## O vacancy close to the GaAs(110)/HfO2 interface, in amorphous HfO2, 3.2 Å from interface 1, where the upper (110) face of GaAs meets HfO2, with 4 bonds to Hf
r²SCAN results
remark: one site in one model; a lower structure may be missing; the same calculation in HSE06 missed its lab check
transition level above valence band of GaAs (+2/+1): 0.12 eV